Crystal & Space group & Case & Theory & Remark & Formation energy per atom [eV atom⁻¹] & experimental value \\
\hline
alpha-Ga2O3 & R-3c & - & DFT (LDA) & doubtful: it includes the strain energy of another functional's geometry & -2.20 & Ga2O3 (monoclinic, C2/m): formation enthalpy -1089.1 kJ/mol (298 K) \\
K2LaAlTe4 & C2/m & - & DFT-PBE & - & -1.03 & - \\
Pr2Mn3Ge & Ama2 & - & DFT-PBE & - & -0.04 & - \\
Pt2SSe3 & P21/m & - & r2SCAN+D3(BJ) & - & -0.46 & - \\
K5AuCO & R3m & - & DFT-PBE & - & 0.05 & - \\
rutile WO2 & P42/mnm & - & vdW-DF-cx & - & -2.07 & WO2 (monoclinic, P21/c): formation enthalpy -589.5 kJ/mol, or -2.037 eV/atom (298 K) \\
Sn5ZnO6 & Pm & - & r2SCAN+D3(BJ) & - & -1.39 & - \\
CsPtGe3 & I4mm & - & DFT-PBEsol & - & -0.20 & - \\
NbPtSSe3 & P3m1 & - & PBE+D3(BJ) & - & -0.62 & - \\
Nb3Co2NiSi3 & P3m1 & - & DFT-PBE & - & -0.34 & - \\
InSb3Te6 & - & atomically thin sheet & PET-OMAD-S (machine-learned potential) & - & -0.13 & - \\
Zn6S5Te & P3m1 & - & SevenNet-l3i5 (machine-learned potential) & - & -0.72 & - \\